Simulation summary

According to r²SCAN, an O atom (bonded to 3 In and 1 Zn; 3.53 Å from the defect) at an O vacancy (charge +2; the missing O was bonded to 2 In, 1 Ga and 1 Zn; nearest metals In at 2.1 Å, In at 2.3 Å, Ga at 2.4 Å, Zn at 2.9 Å and Ga at 3.3 Å) in a-In–Ga–Zn–O with cation ratio In:Ga:Zn = 3:1:2 (remark: such values missed their lab check; a learned potential made the glass; includes a lasting rearrangement of the glass) has a quadrupole coupling C_Q of ¹⁷O of 2.53 MHz and a field-gradient asymmetry η of 0.29.

According to PBE0-D3(BJ)/SMD//B3LYP-D4, the solution-phase reaction H2O + Ga(OH)2(PH2)(H2O) → PH3 + Ga(OH)3(H2O) (solvent: water) (non-ionized species at 1 mol·L⁻¹ in pure water, solvent not modeled explicitly) (remark: checked against only a few measurements) has a Gibbs energy of reaction at 25 °C of -9.1 kJ/mol.

According to rev-vdW-DF2//r2SCAN+rVV10, the reaction Hf(CF3COO)2* + CF3COOH(g) → Hf(CF3COO)3* + H* (on O) at a top Hf atom (originally bonded to 5 O) on amorphous HfO2 at zero adsorbate coverage (1.19 nm² slab cell) (remark: not checked against measurements; a state may be metastable; one patch of a glass that a learned potential made) has a reaction energy of the ligand's uptake of -0.91 eV.

At the ωB97M(2) with measured sublimation enthalpies level, the reaction 3 MoO2Br2(g) → Mo(s) + 2 MoOBr3(g) + 2 O2(g) (remark: the same calculation in ωB97M-V missed its lab check) shows a reaction enthalpy at 298 K of 9.68 eV.

At the ωB97X-D3(BJ) level, the initial complex formed between Co(CO)3 and HI in the gas phase before the oxidative-addition step that yields CoHI(CO)3 (multiplicity = 2) shows an entropy at 298 K and 1 bar relative to the separated reactants of -117.4 J/(mol K), a total Hirshfeld charge on the first reactant's atoms of -0.21 e and a net spin population on the first reactant's atoms of 0.97.

At the ωB97M-V/SMD//B3LYP-D4 level, the aqueous cleavage of the Si-N bond of Si(NH2)3-NHSiH3 (a cluster model of silicon nitride) by water (helped by ethylenediamine) (3 further explicit waters, etchant at 1 mol/L, associative path) (remark: this method missed its lab check) shows an electronic energy of the third intermediate relative to the separated reactants (adduct) of -79.5 kJ/mol, an electronic energy of the fourth transition state relative to the separated reactants (H transfer) of -4.0 kJ/mol, an electronic energy of the fourth intermediate relative to the separated reactants (adduct) of -23.7 kJ/mol, an electronic energy of the fifth transition state relative to the separated reactants (H transfer) of -26.9 kJ/mol, an electronic energy of the fifth intermediate relative to the separated reactants (adduct) of -47.2 kJ/mol and an electronic energy of the sixth transition state relative to the separated reactants (Si-N breaks) of -34.9 kJ/mol.

According to LAK on r2SCAN geometries, the 108 O atoms in amorphous-phase Ga2O3 (defect-free, melt-quenched sample 4) (remark: such values missed their lab check; a learned potential made the glass) has a mean size of the quadrupole coupling C_Q of ¹⁷O (over all) of 4.88 MHz, a mean size of the quadrupole coupling C_Q of ¹⁷O (over the 97 bonded to 3 metals) of 5.11 MHz and a mean size of the quadrupole coupling C_Q of ¹⁷O (over the 9 bonded to 4 metals) of 2.48 MHz.

According to LDA, a 5-layer stack of WS2 in AbA CaC AbA BcB CaC stacking (sites labeled bottom to top, uppercase for anions and lowercase for cations) (remark: not checked against measurements) has a valence band maximum relative to the vacuum above of -5.396 eV and a conduction band minimum relative to the vacuum above of -4.476 eV.

According to r²SCAN, an In atom (bonded to 5 O; to 4 O without the defect; 3.98 Å from the defect) at an O vacancy (charge +2; the missing O was bonded to 1 Ga and 3 Zn; nearest metals Ga at 1.8 Å, Zn at 2.0 Å, Zn at 2.2 Å, Zn at 2.7 Å and In at 3.6 Å) in a-In–Ga–Zn–O with cation ratio In:Ga:Zn = 2:1:2 (remark: not checked against measurements; a learned potential made the glass; without the cell's charged background, about 0.2 eV higher per unit of positive charge; with the core hole its sign may differ) has an initial-state In 1s binding-energy shift (relative to its element's mean in the defect-free film) of 0.21 eV and an initial-state In 1s binding-energy shift (relative to the same atom without the defect) of 0.16 eV.

According to PBEsol ΔSCF on r2SCAN+rVV10 geometries, a Zn atom (in C2H5Zn; bonded to C, and to 3 W of the surface) of reacted ZnEt2 (split into C2H5Zn (on W) and C2H5 (on W)) on bare W(110) (coverage 0.88 per nm²) (remark: its lab check passed, but had no case like this; its calibration, in a metal, may not carry over; other products may be lower) has a core-level Zn 2p3/2 binding energy (from the Fermi level, calibrated to one measured line) of 1020.99 eV.

According to r2SCAN+rVV10, tetrakis(ethylmethylamido)hafnium adsorbed on a full inhibitor layer of acetic acid (bound by AcOH + NH2* → C2H3O2* + NH3; 4.3 per nm²), less one molecule per cell, on amorphous Si3N4 with 4.3 NH2 and 4.3 NH per nm² (1.16 nm² cell) (remark: not checked against measurements; crowded by its periodic images; one patch of a glass that a learned potential made; the slab has a lower form) has a molecular adsorption energy (negative if bound) of -1.21 eV.

At the DD-PBE0 on HSE06 geometries level, the Zn(Si)–V(Si) pair in c-Si (charge -1, spin 1/2, about Cs symmetry, nucleus: Si with 3 Si at 2.36 to 2.41 Å and 1 Zn at 2.76 Å, 3.62 Å from the atom with the most spin, mean of 2 alike) (remark: rough, as it's sensitive to the k-mesh; the isotropic part lacks core polarization) shows an isotropic ²⁹Si hyperfine coupling a of -60.1 MHz and an axial ²⁹Si hyperfine coupling b (A∥ = a + 2b) of -5.10 MHz.

At the LDA level, the ferroelectric orthorhombic phase of ZrO2 with 6.25% Ce on cation sites, the dopants filling neighbouring cation layers perpendicular to [010] one after another (zero stress, Zr30Ce2O64 supercell, homogeneous polarization switching via the tetragonal phase) (remark: the same calculation in r2SCAN+rVV10 missed its lab check; real films switch at far lower fields) shows an intrinsic coercive field from the path's steepest slope (forward) of 9.0 MV/cm and an intrinsic coercive field from the path's steepest slope (backward) of 9.0 MV/cm.

According to GGA-PBEsol, polar orthorhombic (Pca21) Hf0.5Zr0.5O2 with La on 6.25% of the cation sites, Si on 3.12% of the cation sites and compensating vacancies on 1.56% of the O sites (stress-free, one quasi-random Zr15Hf14La2SiO63 cell, uniform polarization reversal through the tetragonal structure) (remark: not checked against measurements; includes an atom's hop to another site) has a switching barrier of 33.5 meV per formula unit, an energy of the reversed state relative to the start, with the dopants left in place of -9.4 meV per formula unit and a spontaneous polarization (half the charge switched along c) of 46.3 μC/cm².

At the optB88-vdW//rev-vdW-DF2 level, Ti(CH3)(NH3)Cp2 adsorbed on N/Ti-terminated TiN(100) (remark: the same calculation in rev-vdW-DF2 missed its lab check) shows a formation energy (against Ti(s), CH4(g), NH3(g) and H2(g)) of 9.29 eV.

According to unimolecular rate theory on ωB97M(2)//PBE0-D3(BJ), gaseous NHCHCHNH (N2 bath gas at 100 Pa, reactant at 10 Pa) (remark: the same calculation in ωB97M-V missed its lab check on main-group rates; faster routes may be missing) has a log10 of an upper bound on the total one-step unimolecular decomposition rate in s⁻¹ (100 °C) of -36.6, a log10 of an upper bound on the total one-step unimolecular decomposition rate in s⁻¹ (200 °C) of -25.2, a log10 of an upper bound on the total one-step unimolecular decomposition rate in s⁻¹ (300 °C) of -17.8 and a log10 of an upper bound on the total one-step unimolecular decomposition rate in s⁻¹ (400 °C) of -12.6.

At the r²SCAN level, an O atom (bonded to 3 In; 3.92 Å from the defect) at interstitial H (charge -1; as H on metal; nearest metals In at 1.7 Å, In at 2.2 Å, Zn at 2.3 Å, Zn at 3.4 Å and In at 3.5 Å) in a-In–Ga–Zn–O with cation ratio In:Ga:Zn = 10:1:1 (remark: such values missed their lab check; a learned potential made the glass; usually not the lowest form at this charge; includes a lasting rearrangement of the glass) shows a quadrupole coupling C_Q of ¹⁷O of 4.63 MHz and a field-gradient asymmetry η of 0.31.

At the GGA-PBEsol level, the anatase modification of TiO2 (film with 0% equibiaxial strain in the (100) plane, I41/amd symmetry, axes labeled as in undistorted anatase) (remark: the same calculation in PBEsol on the r2SCAN+rVV10 structure missed its lab check) shows an optical permittivity along a of 6.86, an optical permittivity along b of 6.86 and an optical permittivity along c of 6.28.

At the HSE06 on r2SCAN geometries level, an O atom (neighbours Ga at 1.87 Å (which has 3 O), Zn at 1.96 Å (4 O), Zn at 2.08 Å (4 O), In at 2.18 Å (6 O); 2.85 Å from the defect) at an O vacancy (charge +1; the missing O was bonded to 3 Ga; nearest metals Ga at 1.8 Å, Ga at 1.9 Å, Ga at 2.1 Å, Zn at 2.7 Å and Ga at 3.6 Å) in amorphous In-Ga-Zn oxide (In:Ga:Zn = 1:2:1) (remark: not checked against measurements; a learned potential made the glass; this form is never the stable one in HSE06) shows an isotropic ¹⁷O hyperfine coupling of -59.8 MHz, a principal ¹⁷O hyperfine value (smallest in size) of -48.3 MHz, a principal ¹⁷O hyperfine value (middle in size) of -48.7 MHz and a principal ¹⁷O hyperfine value (largest in size) of -82.4 MHz.

According to r2SCAN ΔSCF on r2SCAN+rVV10 geometries, an Al atom (in AlCl2; bonded to 2 Cl, and to O and Ir of the surface) of reacted AlMeCl2 (split into AlCl2 (on Ir and O) and CH3 (on O)) on Ir(111)-(2×2) with 0.25 ML of O in fcc sites (coverage = 0.98/nm2) (remark: its lab check passed, but had no case like this; its calibration, in a metal, may not carry over; other products may be lower) has a core-level Al 2p3/2 binding energy (from the Fermi level, calibrated to one measured line) of 73.28 eV.

According to optB88-vdW//rev-vdW-DF2, the reaction CHC* → C2* + H* on Si-terminated CoSi2(111) (remark: the same calculation in rev-vdW-DF2 missed its lab check) has an activation barrier from the adsorbed reactant of 1.48 eV.

According to rev-vdW-DF2, the Zn_Si defect 0.6 Å beneath the Co/Si-terminated (100) surface of CoSi (remark: this method missed its lab check on pure metals) has a segregation energy (from the like site 4.4 Å deep, negative if this site is favored) of -0.17 eV.

At the PBEsol (partly with r2SCAN force constants) + T-matrix and Boltzmann transport level, interstitial B in wurtzite GaN (P63mc) (charge +3, no free-carrier scattering, 1e20 defects/cm³, averaged over directions) (remark: the same calculation in r2SCAN missed its lab check on dopants that give free carriers; the defect's scattering is probably a little low; from a small supercell, whose images affect the defect strongly; rough, as an atom is too loosely held to be harmonic; the force constants are rough) shows a lattice thermal conductivity at 200 K of 55.3 W/(m K), a lattice thermal conductivity at 400 K of 39.6 W/(m K) and a lattice thermal conductivity at 600 K of 32.2 W/(m K).

At the r2SCAN on r2SCAN+rVV10 geometries level, a C atom (bonded to 2 H and 2 C; the higher in binding energy of 2 such; one of 2 alike) of gaseous hexane (single molecule in vacuum) shows a Bader charge of C (ground state) of 0.07 e and a Bader charge of C (with the core hole, counting its charge) of -1.10 e.

According to r²SCAN, the P42/mnm phase of SnO2 containing 1.1×10²¹ antimony atoms per cm³ in place of 4.17% of its tin atoms (neutral dopants arranged periodically, fixed undoped r2SCAN cell, without spin-orbit interaction) (remark: not checked against measurements) has a shift of the valence band edge on doping (aligned at the host's cores) of -0.046 eV, a spectral weight kept by the valence band edge of 99 %, a share of the valence band edge on Sb of 0.0 %, a shift of the conduction band edge on doping (aligned at the host's cores) of -0.177 eV, a spectral weight kept by the conduction band edge of 98 % and a share of the conduction band edge on Sb of 5.2 %.

At the r2SCAN with HSE06 band edges level, interstitial Ru in zinc-blende GaAs (F-43m) (in the growth that favours it most, with chemical potentials relative to the elements of -0.43 eV for Ru) (remark: a lower state may be missing; not checked against measurements) shows a formation energy with Fermi level at valence band top (charge +2) of 2.53 eV, a formation energy with Fermi level at valence band top (charge +1) of 2.77 eV, a formation energy with Fermi level at valence band top (charge 0) of 3.34 eV, a formation energy with Fermi level at valence band top (charge -1) of 5.12 eV, a formation energy with Fermi level at valence band top (charge -2) of 6.64 eV and a formation energy with Fermi level in mid gap of 3.34 eV.

At the harmonic transition-state theory on rev-vdW-DF2 level, RhCl(CO)2* + Si* -> Rh(CO)2* + SiCl* on Rh (211) (remark: this method missed its lab check on barriers; the barrier may be too low, as DFT didn't follow the whole path; a much lower path may exist) shows a log10 of the forward rate constant in s⁻¹ (200 °C, per site at unit coverages) of -4.0, a log10 of the forward rate constant in s⁻¹ (300 °C, per site at unit coverages) of -1.1, a log10 of the forward rate constant in s⁻¹ (400 °C, per site at unit coverages) of 0.9 and a log10 of the backward rate constant in s⁻¹ (300 °C, per site at unit coverages) of -2.0.

At the r²SCAN level, the N(i) defect in 2H-AlN (lowest-energy configuration for each charge state) (remark: not checked against measurements) shows a relaxation volume (charge -1, Fermi level at the valence band top) of 10.2 Å³, a relaxation volume (charge -1, Fermi level at the conduction band bottom) of 3.4 Å³, a slope of the formation energy with tensile biaxial strain in the (001) plane (charge -1, Fermi level at the valence band top) of -330 meV/%, a slope of the formation energy with tensile strain under uniaxial stress along [100] (charge -1, Fermi level at the valence band top, minimum over orientations) of -152 meV/% and a slope of the formation energy with tensile strain under uniaxial stress along [100] (charge -1, Fermi level at the valence band top, maximum over orientations) of -49 meV/%.

At the HSE level, F interstitial defect in a low-density amorphous InGaZnO4 network (5.24 g cm⁻³) (fluoride site in the -1 state, F bound to 2 Zn (2.00, 2.03 Å), EF at the CB edge, ref. ½F2) (remark: a learned potential made the glass; not checked against measurements; one site in one model) shows a formation energy (charge -1) of -3.40 eV.

At the r2SCAN-D4//ωB97X-D3(BJ) level, the gas-phase dissociative ionization e⁻ + MgMe2 → MgMe⁺ + CH3 + 2 e⁻ (remark: not checked against measurements) shows a thermochemical threshold energy at 0 K of 9.17 eV.

According to r2SCAN+rVV10, free-standing BiOCl monolayer with Bi at the Cl site (remark: a further charge may be stable) has a most stable charge with Fermi level in mid gap of 1 e.

According to ωB97M-V/SMD//B3LYP-D4, B–O bond cleavage in B(OH)2-OSi(OH)3 (a borosilicate glass cluster model) by OH⁻ in aqueous solution (3 additional explicit water molecules, 1 M etchant, associative mechanism) (remark: this method missed its lab check) has a gas-phase electronic part of the Gibbs energy barrier at 25 °C of 14.3 kJ/mol, a continuum solvation part of the Gibbs energy barrier at 25 °C of 29.9 kJ/mol, a zero-point part of the Gibbs energy barrier at 25 °C of -0.8 kJ/mol, a thermal enthalpy part of the Gibbs energy barrier at 25 °C of -0.9 kJ/mol and an entropic (-TΔS) part of the Gibbs energy barrier at 25 °C of 1.8 kJ/mol.